Simulation summary

- gas-phase dissociative ionization e⁻ + RhCp(N2) → Rh(N2)⁺ + Cp + 2 e⁻: ωB97M-V//ωB97X-D3(BJ) (remark: not checked against measurements; far from the other functionals; a ground state's spin is unsure) 0 K thermochemical threshold energy 10.17 eV
- amorphous InGaZnO4 of low density (4.75 g/cm³), In atom (bonded to 4 O; 3.59 Å from the defect) at an O vacancy holding one H (charge +1; as H on metal; the missing O was bonded to 2 In and 1 Ga; nearest metals Ga at 1.7 Å, In at 2.1 Å, Zn at 3.3 Å, In at 3.4 Å and In at 3.6 Å): r²SCAN (remark: not checked against measurements; a learned potential made the glass; includes a lasting rearrangement of the glass; without the cell's charged background, about 0.2 eV higher per unit of positive charge; with the core hole its sign may differ) initial-state chemical shift of the In 1s binding energy from its mean in the defect-free film -0.11 eV, initial-state In 1s core-level shift (CLS) from the same atom's binding energy in the pristine structure 0.03 eV
- Ca–Pd pair (neutral atoms, isolated), energies in the center-of-mass system, collision at zero impact parameter, lowest state found: scalar-relativistic LDA (remark: not checked against measurements) distance of closest approach at 1 eV 1.658 Å, distance of closest approach at 3 eV 1.592 Å, distance of closest approach at 10 eV 1.453 Å, distance of closest approach at 30 eV 1.266 Å, distance of closest approach at 100 eV 1.022 Å, distance of closest approach at 300 eV 0.804 Å
- Ni-substituted polar orthorhombic ZrO2 with Ni on 3.12% of cation sites and 1.56% of the O sites vacant to compensate it, zero stress, single Zr31NiO63 SQS cell, homogeneous polarization switching with polar and spacer layers interchanged: GGA-PBEsol (remark: the same calculation in r2SCAN+rVV10 missed its lab check; real films switch at far lower fields) intrinsic Ec from the steepest slope of the path (forward) 10.1 MV/cm, intrinsic coercive field for backward switching, from the steepest slope of the energy path 7.1 MV/cm
- non-crystalline In–Ga–Zn oxide with [In]:[Ga]:[Zn] = 4:2:3, O atom (neighbours In at 2.16 Å (which has 5 O), In at 2.17 Å (4 O), In at 2.25 Å (6 O), In at 2.33 Å (6 O); 2.86 Å from the defect) at an O vacancy (charge +1; the missing O was bonded to 3 In and 1 Zn; nearest metals Zn at 2.0 Å, In at 2.1 Å, In at 2.5 Å, In at 3.0 Å and Zn at 3.6 Å): r²SCAN (remark: not checked against measurements; a learned potential made the glass; it may ionize in a larger cell; this form is never the stable one in HSE06) isotropic ¹⁷O hyperfine constant a_iso -92.0 MHz, smallest-magnitude principal component of the oxygen-17 hyperfine interaction -81.0 MHz, ¹⁷O HFC tensor principal value of intermediate magnitude -81.0 MHz, largest-magnitude principal value of the ¹⁷O hyperfine tensor -114 MHz
- SiO2 on 3C-SiC(001), model's 3 Si atoms bonded to two C, one H and one O in the 3C-SiC in a stack: PBEsol on HSE06 geometries (remark: atoms' shifts narrowly missed their lab check; one small model of the interface; the frozen core made Si's shifts 12% too large in test molecules) mean initial-state Si 2p binding-energy shift (relative to the mean line inside the 3C-SiC) -0.34 eV, lowest initial-state Si 2p binding-energy shift (relative to the mean line inside the 3C-SiC) -0.48 eV, highest initial-state Si 2p binding-energy shift (relative to the mean line inside the 3C-SiC) -0.15 eV
- step RuH* + H* ⟶ H2* + Ru* on the Ru(0001) slab: optB88-vdW//rev-vdW-DF2 (remark: the same calculation in rev-vdW-DF2 missed its lab check) energy barrier measured from the isolated adsorbed reactants 0.59 eV
- H-terminated Ge(110) (one H per surface Ge atom), etch step (*Ge)(*GeH)2GeH + HBr(g) → (*Ge)(*GeH)GeHBr + *GeH2 (HBr breaking the Ge-Ge chain bond), in-plane cell area of 1.36 nm²: r2SCAN+rVV10 (remark: not checked against measurements) ΔE_ads prior to reaction (< 0 when bound) -0.16 eV, reaction energy from separated reactants to product 0.26 eV
- amorphous Si3N4 with 4.3 NH2 and 4.3 NH per nm², reaction RuO4 → RuO4* (in which the surface's Si-N bond parts) at a full inhibitor layer of acetic acid (bound by AcOH + NH2* → C2H3O2* + NH3; 4.3 per nm²), less one molecule per cell,, 1.16 nm² cell, gas at 10 Pa: transition-state theory on r2SCAN+rVV10 (remark: not checked against measurements; an upper limit; from a constrained structure, not a true saddle; its edge-sharing tetrahedra may be unusually reactive; one patch of a glass that a learned potential made; other bonds change too; the slab has a lower form; the true top may be higher; with estimated vibrations) log10 of the pre-exponential factor for the reaction from the adsorbed state in s⁻¹ at 250 °C 12.3, log10 of the forward rate constant from the adsorbed state (s⁻¹) at 250 °C -4.4
- gas-phase electron-impact dissociative ionization SiCl3(NH3) + e⁻ → Cl⁺ + SiCl2(NH3) + 2e⁻: r2SCAN-D4//ωB97X-D3(BJ) (remark: not checked against measurements) 0 K thermochemical threshold energy 15.60 eV
- atomic F adsorbed on amorphous SiO2 with 2.1 OSiMe3 and 2.1 OH per nm², θ = 0.69 nm⁻²: rev-vdW-DF2//r2SCAN+rVV10 (remark: not checked against measurements; one small patch, and a learned potential made the glass; the surface is metastable, as it has a lower form; at best metastable, as a reacted form is lower in r2SCAN+rVV10; a bond of the surface opens) electronic adsorption energy ΔE_ads, exothermic negative -1.96 eV, adsorption energy referenced to half a gas-phase F2 molecule -0.78 eV
- CH2CHC on Si-terminated hexagonal MoSi2(10-11): rev-vdW-DF2 Bader charge on the adsorbate (net) -1.94 e, Δφ on adsorption at 1.07 nm² per adsorbate -0.51 eV, highest harmonic vibrational frequency of the adsorbate 3006 cm-1
- gas-phase DEA reaction RuH2Cl + e⁻ → RuHCl⁻ + H: CCSD(T)//ωB97X-D3(BJ) (remark: not checked against measurements; a species has a lower, rearranged form) 0 K thermochemical threshold energy 0.22 eV
- the gas-phase dissociative electron attachment e⁻ + SnCl2I2 → SnCl2I⁻ + I: PBE0-D3(BJ)//ωB97X-D3(BJ) (remark: not checked against measurements) 0 K thermochemical threshold energy -1.57 eV
- gas-phase dissociative electron attachment e⁻ + (SiMe2OMe)2O → CH3Si(O)(CH3)OCH3 + SiMe2(OMe)⁻, parent molecule: 1,3-dimethoxytetramethyldisiloxane: PBE0-D3(BJ)//ωB97X-D3(BJ) (remark: not checked against measurements) 0 K thermochemical threshold energy 4.95 eV
- single Co atom on freestanding monolayer 1H-MoTe2 with a V_Mo defect, at its adsorption site: r2SCAN+rVV10 Bader partial charge of cobalt 0.19 e, Hirshfeld spin moment of Co 0.98 μB, total spin moment of the cell 3 μB, minimum Co–Te separation 2.58 Å
- an extra Co atom in hydrogenated amorphous silicon carbide (SiC:H) with 42% H, charge +2, mean over cells' lowest sites: r²SCAN (remark: the glass is a bond-switching model; charge or spin leaves the guest in some cells) total spin moment of the cell 1 μB
- clean W(110), reaction Hf(OiPr)4 → C12H27HfO4* + H* (by C-H scission; Hf(OiPr)4 = tetraisopropoxohafnium) at a full inhibitor layer of acetylacetone (enol) (bound by Hacac → C5H7O2* + ½ H2; 2.7 per nm²), lateral cell area 1.48 nm², under 10 Pa of gas: transition-state theory on rev-vdW-DF2//r2SCAN+rVV10 (remark: not checked against measurements; with estimated vibrations) Arrhenius activation energy Ea with the adsorbed state as initial state, T = 250 °C 2.05 eV, log10 of the forward rate constant from the adsorbed state (s⁻¹) at 250 °C -10.1, log10 of the reverse rate constant in s⁻¹ at 250 °C 6.8, log10 γ (γ = reaction probability per collision) at 250 °C -23.8
- the gas-phase dissociative ionization e⁻ + GeFCl → GeCl⁺ + F + 2 e⁻: r2SCAN-D4//ωB97X-D3(BJ) (remark: not checked against measurements) 0 K thermochemical threshold energy 12.92 eV
- m-hafnium oxide, Si_Hf–O_i complex, charge +1, spin 1/2, about C1 symmetry, nucleus: Si with 6 O at 1.72 to 1.88 Å, part of the defect, 1.83 Å from the atom with the most spin: r2SCAN on HSE06 geometries (remark: the isotropic part lacks core polarization) isotropic HFCC of ²⁹Si 19.2 MHz, axial spin-dipolar term b of the ²⁹Si A-tensor (A∥ = a_iso + 2b) -0.28 MHz
- gas-phase reaction MoF5(OtBu) → MoF5 + OtBu: ωB97M-V//PBE0-D3(BJ) (remark: not checked against measurements; unsure, as CCSD(T) disagrees) BDE at 298 K 259.7 kJ/mol, Gibbs free energy of reaction at 298 K and 1 bar 205 kJ/mol, Gibbs free energy of reaction at 500 K and 1 bar 166 kJ/mol, Gibbs free energy of reaction at 700 K and 1 bar 128 kJ/mol
- CH3NC(CH3)NCH2 adsorbed on Ni-terminated δ-Ni2Si(100) (axes b < a < c): r2SCAN+rVV10//rev-vdW-DF2 (remark: the same calculation in rev-vdW-DF2 missed its lab check) adsorbate binding energy (negative = attractive) -3.11 eV, energy of formation from CH4(g), NH3(g) and H2(g) 3.81 eV
- gas-phase reaction [Mo(OMe)4]2 → 2 Mo(OMe)4: r2SCAN-D4//PBE0-D3(BJ) (remark: not checked against measurements; a ground state's spin is unsure) dissociation enthalpy ΔH at 298 K 181.1 kJ/mol
- single Ru atom on freestanding pristine monolayer 1H-NbS2, at its adsorption site: rev-vdW-DF2 Bader partial charge of ruthenium 0.10 e, Hirshfeld spin moment of Ru 0.00 μB, total spin moment of the cell 0 μB, minimum Ru–S separation 2.21 Å, minimum Ru–Nb separation 2.67 Å
- surface reaction Al(CH3CH(CH2)CH3)3F(ads) → Al(CH3CH(CH2)CH3)2F(ads) + CH3CH(CH2)CH3(ads) on RhAl(110) with mixed Al/Rh termination: harmonic transition-state theory on rev-vdW-DF2 (remark: this method missed its lab check on barriers) log10 of the rate constant of the forward reaction in s⁻¹ at 200 °C 5.7, log10 of the rate constant of the forward reaction in s⁻¹ at 300 °C 7.1, log10 of the rate constant of the forward reaction in s⁻¹ at 400 °C 8.0, log10 kb (s⁻¹ per site, unit coverages) at 300 °C 0.5
- H/Si(100)-(2×1) (1 ML, one H per dimer atom), N atom (in C10H24MoN3; bonded to C and Mo; one of 2 alike) of the adsorbed product of the step Si-H* + Mo(NtBu)2(NMe2)2 → Si-Mo(NtBu)2(NMe2)* + HNMe2, θ = 0.85 nm⁻²: r2SCAN ΔSCF on r2SCAN+rVV10 geometries (remark: its lab check passed, but had no case like this; the product may have lower forms) N 1s XPS peak position on a binding-energy scale zeroed at the adsorbate-free surface's vacuum level and calibrated with one measured line 401.84 eV
- gas-phase dissociation As(NMe2)2⁺ → As(NMe2)⁺ + NMe2: ωB97M-V//ωB97X-D3(BJ) (remark: not checked against measurements) ΔE of dissociation at 0 K 3.31 eV
- gaseous Fe(tmeda)(hfac)2, from the crystal with space group C2/c, 2 formula units per primitive cell: r2SCAN on an unrelaxed geometry taken from a crystal energy of the S = 0 state relative to the S = 2 state 95 kJ/mol, energy of the S = 1 state relative to the S = 2 state 98 kJ/mol
- Al-terminated θ-CuAl2(110)/Al2-terminated θ-CuAl2(110) interface with 3.3 × 10¹⁴ O atoms/cm², bottom-up layer sequence, 0° between close-packed rows: r²SCAN (remark: an idealized interface) nearest-neighbour O–Al spacing (minimum) 1.88 Å, nearest-neighbour O–Cu spacing (minimum) 3.07 Å
- O vacancy with two H inside, in amorphous InZnO (cation ratio In:Zn = 1:3), avg. over sites: HSE06 + transition-state theory with r2SCAN prefactors (remark: a learned potential made the glass; not checked against measurements) common logarithm of the jump frequency in s⁻¹ for the lowest-barrier H migration step among metal cations, charge state 0, at 100 °C 4.4, common logarithm of the jump frequency in s⁻¹ for the lowest-barrier H migration step among metal cations, charge state 0, at 250 °C 6.9, common logarithm of the jump frequency in s⁻¹ for the lowest-barrier H migration step among metal cations, charge state 0, at 400 °C 8.3
- gaseous RuCp(allyl)(CO)⁻, doublet, rearranged, anion of: (allyl)(carbonyl)(cyclopentadienyl)ruthenium: ωB97X-D3(BJ) (remark: the ion is at best metastable) zero-point vibrational energy (ZPVE) 4.380 eV
- aluminum- and cerium-doped Pca2_1 Hf0.5Zr0.5O2 with the two dopants on 6.25% and 3.12% of the cation sites respectively and 1.56% of the O sites vacant for charge compensation, zero stress, single Zr15Hf14Al2CeO63 SQS, homogeneous polarization switching via the tetragonal phase: LDA (remark: not checked against measurements; the tetragonal structure is distorted) ferroelectric switching barrier 39.8 meV per formula unit, energy of the switched state relative to the initial state, with the dopant sites unchanged 17.9 meV per formula unit, Ps along c (ΔP/2) 48.7 μC/cm2